Crystal	Space group	Case	Theory	Remark	Result
Ti2Pt2NiCuZn2	P-4m2, No. 115	neutral vacant zinc site, 32-atom cell, μ_i = μ_i(pure element)	hybrid DFT (HSE06)	doubtful: it includes the strain energy of another functional's geometry	defect formation enthalpy ΔH_f 2.03 eV
LaCu3P2	C2/m, No. 12	-	hybrid DFT (HSE06)	-	density of states within about 0.4 eV of the Fermi energy 0.147 states/eV per atom
Mg5PbNb2Ir8	Fmm2, No. 42	small pair separation	DFT (r2SCAN)	doubtful	E_int of the pair (< 0 for attraction) 0.839 eV
MgIn2SeSTe2	P1, No. 1	-	DFT (PBEsol)	-	formation energy per atom -0.58 eV per atom